According to r2SCAN with a full core hole, an O atom (neighbours Ga at 1.84 Å (which has 4 O), Ga at 1.96 Å (5 O), Zn at 2.02 Å (4 O); 1.92 Å from the defect) at an O vacancy (charge +2; the missing O was bonded to 2 Ga and 1 Zn; nearest metals Ga at 1.9 Å, Ga at 2.0 Å, Zn at 2.2 Å, Zn at 3.1 Å and Ga at 3.2 Å) in amorphous Ga-Zn-O with Ga:Zn = 1:1 (1 eV broadening, energies calibrated against the measured ZnO peak) (remark: such values missed their lab check; a learned potential made the glass) has an O K-edge XANES onset energy at σ = 0.25 Mb of 532.16 eV, a center of gravity of the O K-edge absorption from 528 to 548 eV of 538.57 eV, an energy of the 1st of 2 peaks in the oxygen K-edge X-ray absorption spectrum of 535.1 eV and an E_peak (O K-edge XAS, 2nd of 2 peaks) of 546.1 eV.
According to r2SCAN with half a core hole, an O atom (neighbours Ga at 1.82 Å (which has 4 O), Ga at 1.84 Å (4 O), Ga at 2.11 Å (5 O)) in amorphous oxide with a metal composition of In:Ga:Zn = 1:4:1 (sample 2, generated by quenching, no defect introduced, smeared by 1 eV, energy axis anchored to the peak position measured for ZnO) (remark: such values missed their lab check; a learned potential made the glass) has an O K-edge XANES onset energy at σ = 0.25 Mb of 532.54 eV, a center of gravity of the O K-edge absorption from 528 to 548 eV of 538.98 eV, an energy of the 1st of 2 peaks in the oxygen K-edge X-ray absorption spectrum of 534.5 eV and an E_peak (O K-edge XAS, 2nd of 2 peaks) of 538.0 eV.
According to r2SCAN with a full core hole, an O atom (neighbours Ga at 1.91 Å (which has 3 O), Zn at 1.94 Å (4 O), Zn at 2.11 Å (4 O), Zn at 2.13 Å (4 O); 2.37 Å from the defect) at an O vacancy (charge 0; the missing O was bonded to 2 Ga and 1 Zn; nearest metals Ga at 1.4 Å, Ga at 1.5 Å, Zn at 2.1 Å, Zn at 3.1 Å and Ga at 3.1 Å) in amorphous Ga-Zn-O with Ga:Zn = 2:1 (1 eV broadening, energies calibrated against the measured ZnO peak) (remark: such values missed their lab check; a learned potential made the glass) has an O K-edge XANES onset energy at σ = 0.25 Mb of 532.04 eV, a center of gravity of the O K-edge absorption from 528 to 548 eV of 538.69 eV, an energy of the 1st of 3 peaks in the oxygen K-edge X-ray absorption spectrum of 534.2 eV, an E_peak (O K-edge XAS, 2nd of 3 peaks) of 535.7 eV and a hν at O K-edge XAS peak 3 of 3 of 545.8 eV.
According to r2SCAN with half a core hole, an O atom (neighbours In at 2.08 Å (which has 5 O), In at 2.18 Å (5 O), In at 2.24 Å (6 O), In at 2.53 Å (6 O); 1.98 Å from the defect) at an O vacancy (charge +2; the missing O was bonded to 3 In; nearest metals In at 2.0 Å, In at 2.0 Å, In at 2.2 Å, In at 3.4 Å and In at 3.4 Å) in amorphous In-Zn oxide (In:Zn = 2:1) (1 eV broadening, energy scale calibrated to ZnO's measured peak) (remark: such values missed their lab check; a learned potential made the glass) has an O K-edge XANES onset energy at σ = 0.25 Mb of 531.06 eV, a center of gravity of the O K-edge absorption from 528 to 548 eV of 538.00 eV, an energy of the 1st of 4 peaks in the oxygen K-edge X-ray absorption spectrum of 533.0 eV, an E_peak (O K-edge XAS, 2nd of 4 peaks) of 536.4 eV, a hν at O K-edge XAS peak 3 of 4 of 540.4 eV and a position of the 4th of 4 absorption peaks at the O K edge of 545.4 eV.
At the r2SCAN with half a core hole level, the mean spectrum of 8 random O atoms in amorphous oxide with a metal composition of In:Ga:Zn = 3:2:1 (sample 8, generated by quenching, no defect introduced, smeared by 1 eV, energy axis anchored to the peak position measured for ZnO) (remark: such values missed their lab check; a learned potential made the glass) shows an O K-edge XANES onset energy at σ = 0.25 Mb of 532.07 eV, a center of gravity of the O K-edge absorption from 528 to 548 eV of 538.94 eV and an energy of the absorption maximum in the single-peaked O K-edge spectrum of 537.5 eV.
According to LAK with a full core hole on r2SCAN geometries, an O atom (of a hydroxyl; neighbours Zn at 2.05 Å (which has 4 O), In at 2.16 Å (6 O), In at 2.57 Å (6 O); H at 0.968 Å; 0.97 Å from the defect) at interstitial H (charge +1; as a hydroxyl; nearest metals Zn at 2.4 Å, In at 2.6 Å, In at 2.7 Å, Ga at 2.9 Å and In at 3.4 Å) in low-density amorphous structure of InGaZnO₄ at 5.53 grams per cubic centimetre (1 eV broadening, energies calibrated against the measured ZnO peak) (remark: such values missed their lab check; a learned potential made the glass; includes a lasting rearrangement of the glass) has an O K-edge XANES onset energy at σ = 0.25 Mb of 532.99 eV, a center of gravity of the O K-edge absorption from 528 to 548 eV of 539.24 eV, an energy of the 1st of 3 peaks in the oxygen K-edge X-ray absorption spectrum of 535.4 eV, an E_peak (O K-edge XAS, 2nd of 3 peaks) of 540.4 eV and a hν at O K-edge XAS peak 3 of 3 of 542.6 eV.
At the LAK with a full core hole on r2SCAN geometries level, a hydroxyl's O at interstitial H (charge +1) in amorphous Ga-Zn-O with Ga:Zn = 1:5 (remark: such values missed their lab check; a learned potential made the glass; some sites include a lasting rearrangement of the glass) shows an O K-edge XAS onset energy averaged over 28 sites (at a cross section of 0.25 Mb, broadened by 1 eV, aligned to the experimental ZnO peak) of 533.58 eV, a photon energy at which the O K-edge absorption cross-section rises to 0.25 Mb (lowest of 28 sites, 1 eV broadening, calibrated on the experimental ZnO peak) of 532.79 eV, a maximum O K-edge absorption onset over 28 sites (cross-section threshold 0.25 Mb, 1 eV broadening, calibrated to the measured ZnO peak) of 534.24 eV, a 1σ width of the distribution of O K-edge absorption onset energies over 28 sites of 0.32 eV, an O K-edge XANES onset at 0.25 Mb (mean of the 5 sites with 1 Ga and 2 Zn nearest neighbours, broadened by 1 eV, energy scale aligned to the measured ZnO peak) of 533.61 eV and an O K-edge onset for O bonded to 3 Zn (σ = 0.25 Mb, 1 eV broadening, calibrated to expt. ZnO peak, avg. of 19 sites) of 533.56 eV.
At the r2SCAN with half a core hole level, an O atom (neighbours Zn at 1.86 Å (which has 4 O), Zn at 1.88 Å (4 O), Zn at 1.91 Å (4 O)) in amorphous Ga-Zn oxide (Ga:Zn = 1:2) (defect-free, quenched sample 5, 1 eV broadening, energy scale calibrated to ZnO's measured peak) (remark: such values missed their lab check; a learned potential made the glass) shows an O K-edge XANES onset energy at σ = 0.25 Mb of 531.82 eV, a center of gravity of the O K-edge absorption from 528 to 548 eV of 538.83 eV, an energy of the 1st of 4 peaks in the oxygen K-edge X-ray absorption spectrum of 536.1 eV, an E_peak (O K-edge XAS, 2nd of 4 peaks) of 538.7 eV, a hν at O K-edge XAS peak 3 of 4 of 541.9 eV and a position of the 4th of 4 absorption peaks at the O K edge of 546.1 eV.
At the r2SCAN with a full core hole level, an O atom (of a hydroxyl; neighbours Ga at 1.91 Å (which has 4 O), Ga at 1.95 Å (5 O); H at 0.992 Å; 0.99 Å from the defect) at interstitial H (charge +1; as a hydroxyl; nearest metals Ga at 2.3 Å, Ga at 2.5 Å, Ga at 2.6 Å, Ga at 2.7 Å and Ga at 2.9 Å) in amorphous In-Ga-O with In:Ga = 1:5 (1 eV broadening, energies calibrated against the measured ZnO peak) (remark: such values missed their lab check; a learned potential made the glass) shows an O K-edge XANES onset energy at σ = 0.25 Mb of 534.22 eV, a center of gravity of the O K-edge absorption from 528 to 548 eV of 539.89 eV, an energy of the 1st of 3 peaks in the oxygen K-edge X-ray absorption spectrum of 535.8 eV, an E_peak (O K-edge XAS, 2nd of 3 peaks) of 538.4 eV and a hν at O K-edge XAS peak 3 of 3 of 541.3 eV.
According to r2SCAN with half a core hole, an O atom (of a hydroxyl; neighbours Ga at 1.98 Å (which has 4 O), In at 2.24 Å (5 O), In at 2.31 Å (6 O); H at 1.031 Å; 1.03 Å from the defect) at interstitial H (charge +1; as a hydroxyl; nearest metals In at 2.6 Å, In at 2.7 Å, Ga at 2.7 Å, In at 2.8 Å and In at 3.0 Å) in amorphous oxide with a metal composition of In:Ga:Zn = 2:1:2 (1 eV broadening, energies calibrated against the measured ZnO peak) (remark: such values missed their lab check; a learned potential made the glass) has an O K-edge XANES onset energy at σ = 0.25 Mb of 532.83 eV, a center of gravity of the O K-edge absorption from 528 to 548 eV of 540.44 eV, an energy of the 1st of 4 peaks in the oxygen K-edge X-ray absorption spectrum of 534.5 eV, an E_peak (O K-edge XAS, 2nd of 4 peaks) of 537.9 eV, a hν at O K-edge XAS peak 3 of 4 of 540.8 eV and a position of the 4th of 4 absorption peaks at the O K edge of 542.8 eV.
According to LAK with a full core hole on r2SCAN geometries, an O atom (neighbours In at 2.01 Å (which has 4 O), In at 2.07 Å (6 O), In at 2.10 Å (6 O)) in amorphous In-Zn oxide (In:Zn = 1:1) (defect-free, quenched sample 7, 1 eV broadening, energy scale calibrated to ZnO's measured peak) (remark: such values missed their lab check; a learned potential made the glass) has an O K-edge XANES onset energy at σ = 0.25 Mb of 531.31 eV, a center of gravity of the O K-edge absorption from 528 to 548 eV of 538.21 eV, an energy of the 1st of 4 peaks in the oxygen K-edge X-ray absorption spectrum of 533.8 eV, an E_peak (O K-edge XAS, 2nd of 4 peaks) of 537.0 eV, a hν at O K-edge XAS peak 3 of 4 of 538.9 eV and a position of the 4th of 4 absorption peaks at the O K edge of 544.3 eV.
At the LAK with a full core hole on r2SCAN geometries level, an O atom (of a hydroxyl; neighbours Ga at 1.88 Å (which has 4 O), In at 2.21 Å (6 O); H at 1.000 Å; 1.0 Å from the defect) at interstitial H (charge +1; as a hydroxyl; nearest metals Ga at 2.3 Å, In at 2.6 Å, Ga at 2.8 Å, Ga at 2.8 Å and Ga at 2.9 Å) in amorphous In-Ga-Zn oxide (In:Ga:Zn = 1:2:1) (1 eV broadening, energy scale calibrated to ZnO's measured peak) (remark: such values missed their lab check; a learned potential made the glass) shows an O K-edge XANES onset energy at σ = 0.25 Mb of 533.81 eV, a center of gravity of the O K-edge absorption from 528 to 548 eV of 539.37 eV, an energy of the 1st of 3 peaks in the oxygen K-edge X-ray absorption spectrum of 535.7 eV, an E_peak (O K-edge XAS, 2nd of 3 peaks) of 537.7 eV and a hν at O K-edge XAS peak 3 of 3 of 539.9 eV.
At the r2SCAN with half a core hole level, an O atom (neighbours Ga at 1.94 Å (which has 4 O), Ga at 1.95 Å (4 O), Ga at 2.17 Å (5 O), In at 2.25 Å (5 O)) in amorphous In-Ga-O with In:Ga = 1:1 (sample 8, generated by quenching, no defect introduced, smeared by 1 eV, energy axis anchored to the peak position measured for ZnO) (remark: such values missed their lab check; a learned potential made the glass) shows an O K-edge XANES onset energy at σ = 0.25 Mb of 532.92 eV, a center of gravity of the O K-edge absorption from 528 to 548 eV of 538.62 eV, an energy of the 1st of 2 peaks in the oxygen K-edge X-ray absorption spectrum of 535.4 eV and an E_peak (O K-edge XAS, 2nd of 2 peaks) of 538.2 eV.
At the r2SCAN with a full core hole level, an O atom (neighbours Ga at 1.86 Å (which has 4 O), Ga at 1.87 Å (4 O), In at 2.10 Å (4 O)) in amorphous In-Ga-O with In:Ga = 1:2 (sample 7, generated by quenching, no defect introduced, smeared by 1 eV, energy axis anchored to the peak position measured for ZnO) (remark: such values missed their lab check; a learned potential made the glass) shows an O K-edge XANES onset energy at σ = 0.25 Mb of 532.22 eV, a center of gravity of the O K-edge absorption from 528 to 548 eV of 538.26 eV, an energy of the 1st of 3 peaks in the oxygen K-edge X-ray absorption spectrum of 535.5 eV, an E_peak (O K-edge XAS, 2nd of 3 peaks) of 538.0 eV and a hν at O K-edge XAS peak 3 of 3 of 541.2 eV.
According to r2SCAN with half a core hole, an O atom (neighbours Ga at 1.81 Å (which has 4 O), Zn at 1.96 Å (4 O), In at 2.02 Å (5 O)) in amorphous oxide with a metal composition of In:Ga:Zn = 1:1:2 (sample 8, generated by quenching, no defect introduced, smeared by 1 eV, energy axis anchored to the peak position measured for ZnO) (remark: such values missed their lab check; a learned potential made the glass) has an O K-edge XANES onset energy at σ = 0.25 Mb of 531.92 eV, a center of gravity of the O K-edge absorption from 528 to 548 eV of 538.91 eV, an energy of the 1st of 2 peaks in the oxygen K-edge X-ray absorption spectrum of 533.1 eV and an E_peak (O K-edge XAS, 2nd of 2 peaks) of 537.7 eV.
At the r2SCAN with a full core hole level, an O atom (of a hydroxyl; neighbours Zn at 2.03 Å (which has 5 O), Zn at 2.05 Å (4 O), In at 2.26 Å (6 O); H at 0.969 Å; 0.97 Å from the defect) at interstitial H (charge +1; as a hydroxyl; nearest metals Zn at 2.4 Å, Zn at 2.4 Å, Zn at 2.5 Å, Zn at 2.6 Å and In at 2.8 Å) in amorphous In-Zn oxide (In:Zn = 1:2) (1 eV broadening, energy scale calibrated to ZnO's measured peak) (remark: such values missed their lab check; a learned potential made the glass) shows an O K-edge XANES onset energy at σ = 0.25 Mb of 533.22 eV, a center of gravity of the O K-edge absorption from 528 to 548 eV of 539.26 eV, an energy of the 1st of 3 peaks in the oxygen K-edge X-ray absorption spectrum of 535.3 eV, an E_peak (O K-edge XAS, 2nd of 3 peaks) of 537.0 eV and a hν at O K-edge XAS peak 3 of 3 of 538.9 eV.
At the r2SCAN with half a core hole level, an O atom (neighbours Zn at 2.06 Å (which has 4 O), In at 2.13 Å (5 O), In at 2.13 Å (5 O), In at 2.19 Å (6 O)) in amorphous oxide with a metal composition of In:Ga:Zn = 2:2:1 (sample 5, generated by quenching, no defect introduced, smeared by 1 eV, energy axis anchored to the peak position measured for ZnO) (remark: such values missed their lab check; a learned potential made the glass) shows an O K-edge XANES onset energy at σ = 0.25 Mb of 531.71 eV, a center of gravity of the O K-edge absorption from 528 to 548 eV of 538.41 eV, an energy of the 1st of 2 peaks in the oxygen K-edge X-ray absorption spectrum of 533.3 eV and an E_peak (O K-edge XAS, 2nd of 2 peaks) of 536.1 eV.
According to r2SCAN with a full core hole, an O atom (neighbours Ga at 1.81 Å (which has 4 O), In at 2.10 Å (6 O), In at 2.27 Å (5 O); 3.37 Å from the defect) at an O vacancy (charge 0; the missing O was bonded to 4 In; nearest metals In at 1.8 Å, In at 1.9 Å, In at 1.9 Å, In at 3.6 Å and In at 3.7 Å) in amorphous In-Ga-Zn oxide (In:Ga:Zn = 5:1:3) (1 eV broadening, energy scale calibrated to ZnO's measured peak) (remark: such values missed their lab check; a learned potential made the glass) has an O K-edge XANES onset energy at σ = 0.25 Mb of 531.67 eV, a center of gravity of the O K-edge absorption from 528 to 548 eV of 538.41 eV, an energy of the 1st of 2 peaks in the oxygen K-edge X-ray absorption spectrum of 533.6 eV and an E_peak (O K-edge XAS, 2nd of 2 peaks) of 537.9 eV.
According to LAK with a full core hole on r2SCAN geometries, an O atom (neighbours Ga at 1.78 Å (which has 4 O), Ga at 1.79 Å (5 O); 2.93 Å from the defect) at an O vacancy (charge 0; the missing O was bonded to 3 Ga; nearest metals Ga at 1.4 Å, Ga at 1.5 Å, Ga at 2.1 Å, Ga at 3.2 Å and Ga at 3.3 Å) in amorphous Ga-Zn-O with Ga:Zn = 5:1 (1 eV broadening, energies calibrated against the measured ZnO peak) (remark: such values missed their lab check; a learned potential made the glass) has an O K-edge XANES onset energy at σ = 0.25 Mb of 531.50 eV, a center of gravity of the O K-edge absorption from 528 to 548 eV of 538.68 eV, an energy of the 1st of 3 peaks in the oxygen K-edge X-ray absorption spectrum of 533.5 eV, an E_peak (O K-edge XAS, 2nd of 3 peaks) of 537.9 eV and a hν at O K-edge XAS peak 3 of 3 of 543.5 eV.
According to r2SCAN with a full core hole, an O atom (neighbours Ga at 1.84 Å (which has 4 O), Ga at 1.87 Å (5 O), Ga at 2.06 Å (5 O)) in am-Ga₂O₃ (sample 7, generated by quenching, no defect introduced, smeared by 1 eV, energy axis anchored to the peak position measured for ZnO) (remark: such values missed their lab check; a learned potential made the glass) has an O K-edge XANES onset energy at σ = 0.25 Mb of 532.57 eV, a center of gravity of the O K-edge absorption from 528 to 548 eV of 538.82 eV, an energy of the 1st of 3 peaks in the oxygen K-edge X-ray absorption spectrum of 534.2 eV, an E_peak (O K-edge XAS, 2nd of 3 peaks) of 537.8 eV and a hν at O K-edge XAS peak 3 of 3 of 539.1 eV.
At the LAK with a full core hole on r2SCAN geometries level, an O atom (neighbours Zn at 2.12 Å (which has 5 O), In at 2.12 Å (6 O), In at 2.13 Å (6 O), Zn at 2.14 Å (6 O)) in amorphous In-Ga-Zn oxide (In:Ga:Zn = 3:1:1) (defect-free, quenched sample 8, 1 eV broadening, energy scale calibrated to ZnO's measured peak) (remark: such values missed their lab check; a learned potential made the glass) shows an O K-edge XANES onset energy at σ = 0.25 Mb of 531.32 eV, a center of gravity of the O K-edge absorption from 528 to 548 eV of 538.43 eV, an energy of the 1st of 2 peaks in the oxygen K-edge X-ray absorption spectrum of 533.2 eV and an E_peak (O K-edge XAS, 2nd of 2 peaks) of 539.3 eV.
At the r2SCAN with half a core hole level, an O atom (neighbours Ga at 1.82 Å (which has 4 O), Ga at 1.88 Å (4 O), Zn at 1.96 Å (3 O); 2.97 Å from the defect) at an O vacancy (charge 0; the missing O was bonded to 1 In and 2 Zn; nearest metals Zn at 1.8 Å, In at 1.8 Å, Zn at 1.8 Å, In at 3.4 Å and In at 3.4 Å) in amorphous oxide with a metal composition of In:Ga:Zn = 1:3:2 (1 eV broadening, energies calibrated against the measured ZnO peak) (remark: such values missed their lab check; a learned potential made the glass) shows an O K-edge XANES onset energy at σ = 0.25 Mb of 532.63 eV, a center of gravity of the O K-edge absorption from 528 to 548 eV of 539.09 eV, an energy of the 1st of 3 peaks in the oxygen K-edge X-ray absorption spectrum of 534.2 eV, an E_peak (O K-edge XAS, 2nd of 3 peaks) of 537.1 eV and a hν at O K-edge XAS peak 3 of 3 of 540.7 eV.
At the r2SCAN with half a core hole level, an O atom (of a hydroxyl; neighbours Zn at 2.02 Å (which has 4 O), In at 2.19 Å (6 O), In at 2.25 Å (6 O); H at 1.017 Å; 1.02 Å from the defect) at interstitial H (charge +1; as a hydroxyl; nearest metals Ga at 2.5 Å, In at 2.6 Å, Zn at 2.7 Å, In at 2.8 Å and Ga at 2.8 Å) in amorphous oxide with a metal composition of In:Ga:Zn = 2:3:1 (1 eV broadening, energies calibrated against the measured ZnO peak) (remark: such values missed their lab check; a learned potential made the glass) shows an O K-edge XANES onset energy at σ = 0.25 Mb of 533.09 eV, a center of gravity of the O K-edge absorption from 528 to 548 eV of 540.40 eV, an energy of the 1st of 3 peaks in the oxygen K-edge X-ray absorption spectrum of 534.6 eV, an E_peak (O K-edge XAS, 2nd of 3 peaks) of 540.2 eV and a hν at O K-edge XAS peak 3 of 3 of 542.0 eV.
According to LAK with a full core hole on r2SCAN geometries, an O atom (neighbours Ga at 1.82 Å (which has 4 O), In at 2.25 Å (6 O), In at 2.31 Å (6 O), In at 2.39 Å (6 O); 2.19 Å from the defect) at an O vacancy (charge +2; the missing O was bonded to 2 In and 1 Ga; nearest metals In at 2.0 Å, In at 2.3 Å, Ga at 2.5 Å, In at 3.1 Å and In at 3.4 Å) in amorphous oxide with a metal composition of In:Ga:Zn = 2:1:1 (1 eV broadening, energies calibrated against the measured ZnO peak) (remark: such values missed their lab check; a learned potential made the glass; includes a lasting rearrangement of the glass) has an O K-edge XANES onset energy at σ = 0.25 Mb of 531.86 eV, a center of gravity of the O K-edge absorption from 528 to 548 eV of 538.06 eV, an energy of the 1st of 3 peaks in the oxygen K-edge X-ray absorption spectrum of 533.6 eV, an E_peak (O K-edge XAS, 2nd of 3 peaks) of 538.4 eV and a hν at O K-edge XAS peak 3 of 3 of 541.4 eV.